First-principles data

RPBE//rev-vdW-DF2 gives CFC(O)O on Ru(0001) (remark: the same calculation in rev-vdW-DF2 missed its lab check) a formation energy (against H2O(g), CH4(g), HF(g) and H2(g)) of 4.76 eV.